Computed values

compound & symmetry & case & theory & result & expt. \\
\hline
YGe3 & Cmcm & (101) surface & PBEsol & E$_{vac}$ − E$_{F}$ 3.84 eV & - \\
PbCd$_{2}$O$_{4}$ & Imma, #74 & - & HSE06 & calculated direct band gap 1.20 eV; calculated band gap with SOC 1.22 eV; mass density 7.98 g/cm³; ΔE vs. competing phases -24 meV per atom & PbCd2O4 (amorphous): optical gap 1.8 eV \\
MnRh4In3 & Im-3m & - & r2SCAN & magnetization M 0.00 μ_B/atom & - \\
Sr$_{6}$ScAl(BO$_{3}$)$_{6}$ & R-3, #148 & - & r2SCANh & atomic volume 11.7 A^3/atom & - \\
Ca2Hf7O16 & R-3 & - & r2SCAN & calculated direct band gap 5.00 eV & - \\
BaSnS$_{3}$ & Pnma, #62 & - & MPB, on r2SCAN+rVV10 with the gap of HSE06 & shortest anomalous-dispersion wavelength λ$_{min}$ of a waveguide 831 nm & - \\
BaAg$_{2}$Au$_{3}$ & Cmcm, #63 & - & r2SCAN & bulk elastic modulus 61 GPa & - \\
In4SnSe4 & Pa-3 & - & r2SCAN+rVV10 & magnetization M 0.00 μ_B/atom & - \\
K2HgSnTe4 & I-42m & - & HSEsol, of the electrons alone, at long wavelengths & Δn 0.556; index of refraction 2.748 & - \\
BiSb$_{2}$Se$_{4}$ & Cmcm, #63 & - & r2SCAN+rVV10 & atomic volume 27.4 A^3/atom & - \\
SrYGa$_{3}$O$_{7}$ (110) & Cmm2, #35 & - & r2SCAN+rVV10 & surface energy γ 1.63 J/m² & - \\
LuNiAl$_{2}$ & Cmcm, #63 & - & r2SCAN & magnetization M 0.00 μ_B/atom & - \\